Computed values

Compound & Space group & Case & Functional & Remark & Result \\
\hline
monoclinic ordered SnS₁.₅Se₀.₅ & Cm, no. 8 & two-dimensional structure, 3-layer stack & r2SCAN+D3(BJ) & doubtful & directional harmonic mean hole mass ⟨1/mh*⟩⁻¹ 0.480 m_0 \\
trigonal Ag₂La₆SiGeS₁₄ & P3, no. 143 & - & SCAN & - & directional harmonic mean hole mass ⟨1/mh*⟩⁻¹ 1.193 m_0; enthalpy of mixing ΔH_mix from the P63 end members La₃AgSiS₇ and La₃AgGeS₇ 0.293 meV atom⁻¹ \\
tetragonal SnZr₂GeO₈ & I4̄2m, no. 121 & - & LDA & - & directional harmonic mean hole mass ⟨1/mh*⟩⁻¹ 1.934 m_0 \\
monoclinic ordered In₀.₇₅Ga₀.₂₅Se & Pm, no. 6 & two-dimensional structure, 2-layer stack & PBE+D3 & - & directional harmonic mean hole mass ⟨1/mh*⟩⁻¹ 2.099 m_0 \\
monoclinic PtHfS₂Se₂ & Pm, no. 6 & two-dimensional structure, 2-layer stack & optB88-vdW & doubtful: the gap is so narrow that the bands may be inverted & directional harmonic mean hole mass ⟨1/mh*⟩⁻¹ 0.338 m_0 \\
ScSnGeSbSe5 & P3m1 & - & LDA & - & directional harmonic mean hole mass ⟨1/mh*⟩⁻¹ 0.506 m_0 \\
tetragonal K₃RbSe₂Br₁₂ & P4̄m2, no. 115 & - & PBE & doubtful & directional harmonic mean hole mass ⟨1/mh*⟩⁻¹ 1.196 m_0 \\
cubic ordered BaTe₀.₂₅S₀.₇₅ & Pm3̄m, no. 221 & - & GLLB-SC & - & directional harmonic mean hole mass ⟨1/mh*⟩⁻¹ 0.468 m_0 \\
1T-SnSe₂ & - & two-dimensional structure, 2-layer stack & PBE+D3(BJ) & - & directional harmonic mean hole mass ⟨1/mh*⟩⁻¹ 0.328 m_0 \\
Cs7KF8 & Fm-3m & - & optB88-vdW & doubtful & directional harmonic mean hole mass ⟨1/mh*⟩⁻¹ 1.896 m_0 \\
monoclinic ordered Sn₀.₇₅Si₀.₂₅O₂ & C2, no. 5 & - & PBE & - & directional harmonic mean hole mass ⟨1/mh*⟩⁻¹ 2.174 m_0 \\
In3GaSe3S & Cm & - & r2SCAN+D3(BJ) & - & directional harmonic mean hole mass ⟨1/mh*⟩⁻¹ 0.296 m_0 \\
Pb6S5Se & C2/m & - & PBE & - & directional harmonic mean hole mass ⟨1/mh*⟩⁻¹ 0.139 m_0 \\
AlInGa4P3As3 & P1 & - & PBEsol & - & directional harmonic mean hole mass ⟨1/mh*⟩⁻¹ 0.144 m_0; isotropic shear modulus μ (Hill approximation) 42.71 GPa; Young's modulus E in the Hill approximation 107.4 GPa; max. Γ phonon freq. (computed cell) 395.0 1/cm; enthalpy of mixing ΔH_mix from the P1 end members In₂Ga₄P₃As₃ and Al₂Ga₄P₃As₃ 8.261 meV atom⁻¹; ν_VRH 0.258 \\
monoclinic Ge₂SnSi₃N₈ & Pm, no. 6 & - & PBEsol & doubtful & directional harmonic mean hole mass ⟨1/mh*⟩⁻¹ 8.001 m_0 \\
monoclinic Al₂InPAs₂ & Cm, no. 8 & - & PBEsol & doubtful & directional harmonic mean hole mass ⟨1/mh*⟩⁻¹ 0.213 m_0 \\
orthorhombic ZrHfSO₃ & Amm2, no. 38 & - & PBE & - & directional harmonic mean hole mass ⟨1/mh*⟩⁻¹ 0.908 m_0 \\
Janus SnSSe & - & two-dimensional structure, 4-layer stack & PBE+D3(BJ) & - & directional harmonic mean hole mass ⟨1/mh*⟩⁻¹ 0.423 m_0 \\
rhombohedral NbTaLiNaO₆ & R3, no. 146 & - & PBEsol & doubtful & directional harmonic mean hole mass ⟨1/mh*⟩⁻¹ 2.969 m_0 \\
monoclinic GaInO₃ & Cm, no. 8 & - & PBEsol & - & directional harmonic mean hole mass ⟨1/mh*⟩⁻¹ 1.894 m_0 \\
monoclinic H₄MgCdO₄ & C2/m, no. 12 & two-dimensional structure, 1-layer & PBE+D3(BJ) & doubtful & directional harmonic mean hole mass ⟨1/mh*⟩⁻¹ 1.197 m_0 \\
monoclinic InAl₂Sc₃N₆ & Cm, no. 8 & - & vdW-DF-cx & - & directional harmonic mean hole mass ⟨1/mh*⟩⁻¹ 0.602 m_0 \\
trigonal ordered In₀.₅Ga₀.₅Se & P3̄m1, no. 164 & - & PBEsol+D3(BJ) & - & directional harmonic mean hole mass ⟨1/mh*⟩⁻¹ 0.112 m_0 \\
fergusonite NbYO₄ & C2/c, no. 15 & - & r2SCAN & - & directional harmonic mean hole mass ⟨1/mh*⟩⁻¹ 1.822 m_0 \\